Computed values

## MgGaB4 [Immm, #71]
r²SCAN results
reflectance R at λ = 589 nm: 62.00 %
n at 589 nm: 2.890
589 nm extinction coefficient: 3.910
n at 193 nm: 2.754
193 nm extinction coefficient: 1.845

## InAl3N4 [Pm, #6], +1% biaxial strain in the (001) plane
GGA-PBEsol results
ΔE vs. the undeformed cell: 2.384 meV atom⁻¹
mean biaxial stress (tension positive): 3.395 GPa

## CsRb3Pb2Sb4 [Amm2], on the lattice of CsRb3Pt2Sb4
TASK results
calculated bandgap: 0.00 eV

## SrCaCu4O4 [I-4m2, #119]
GGA-PBEsol results
harmonic mean of the directional hole effective masses: 0.595 m_0

## MgSnSe2 [P-6m2, #187]
LDA results
calculated bandgap: 0.00 eV

## BaGa6 [Cmcm, #63]
HSE results
calculated bandgap: 0.00 eV

## Ti2FeGa [F-43m, #216], on the lattice of Mn2FeGa
GGA-PBEsol results
VRH Poisson's ratio: 0.400
polycrystalline longitudinal sound velocity: 7.003 km/s
polycrystalline shear wave velocity: 2.861 km/s
elastic Debye temperature θD: 428.3 K

## MgBeSnPbAs4 [C2], C2 order
r²SCAN results
remark: doubtful: it includes the strain energy of another functional's geometry
energy difference ΔE with respect to the I-4 ordered configuration: -5.783 meV atom⁻¹

## Ti2VPtN [P4/mmm, #123]
GGA-PBEsol results
electronic DOS in a window of about ±0.2 eV centered on the Fermi energy: 0.722 states/eV per atom

## Ni6CoSi7 [P4/mmm, #123]
GGA-PBEsol results
atomic volume: 10.9 A^3/atom

## C16H4Br4N4 [P-1], +2.4% biaxial strain in the (100) plane
r2SCAN+D4 results
calculated bandgap: 1.70 eV

## carbon diselenide [P42/mnm, #136], at 3 GPa
HSE06+D3 results
effective mass of electrons: 0.63 m_0

## Mn3SnGe2 [P6/mmm, #191]
HSE03 results
electronic DOS in a window of about ±0.2 eV centered on the Fermi energy: 0.453 states/eV per atom
DOS spin polarization near EF: -18.34 %
highest spin moment of any atom: 3.173 μB

## VNi [P4/mmm]
LDA (VWN) results
electronic DOS in a window of about ±0.2 eV centered on the Fermi energy: 0.934 states/eV per atom
average band velocity magnitude at EF: 3.657 10⁵ m/s

## GaAl4BP6 [Cm, #8]
r²SCAN results
calculated minimum direct energy gap: 1.393 eV

## Cs3KRb2O6 [Imm2, #44], -1.2% biaxial strain in the (001) plane
r²SCAN results
effective mass of electrons: 0.63 m_0